DFT results

According to DFT-HSE06, Zr$_{Ga}$ in zinc-blende GaAs (net charge +1 e) (remark: from a small supercell, whose images affect the defect strongly) has a diagonal element of the isotropic on-site force-constant matrix of Zr of 13.0 eV/Å².

According to DFT-PBEsol, Zr$_{Zn}$ in wurtzite ZnO [No. 186] (net charge +2 e) has a Zr self-force constant along the softest principal axis of 23.9 eV/Å², an intermediate principal on-site spring constant k$_{mid}$ of zirconium of 29.3 eV/Å² and a largest eigenvalue of the on-site force-constant matrix of Zr of 29.3 eV/Å².

At the DFT-r2SCAN level, Zr$_{Hf}$ in baddeleyite-type HfO$_{2}$ (charge-neutral) shows a Zr self-force constant along the softest principal axis of 22.9 eV/Å², an intermediate principal on-site spring constant k$_{mid}$ of zirconium of 24.7 eV/Å² and a largest eigenvalue of the on-site force-constant matrix of Zr of 24.9 eV/Å².